{"compound": "La2O", "space_group": "Fd-3m", "method": "r²SCAN", "density [g/cm³]": 6.31, "cohesive energy [eV/atom]": 5.47, "states at Fermi level [per eV per atom]": 0.455}
{"compound": "Ca₃O₂₅V₁₀", "space_group": "P1, No. 1", "method": "r2SCAN+U", "remark": "the magnetic order is undecided", "net moment [μB/atom]": 0.16}
{"compound": "N₄Sc₃Ta", "space_group": "P6₃/mmc, No. 194", "method": "r²SCAN", "energy of formation [eV/atom]": -2.02}
{"compound": "SSeZn₂", "space_group": "P4̄m2, No. 115", "method": "r²SCAN", "energy of formation [eV/atom]": -0.91}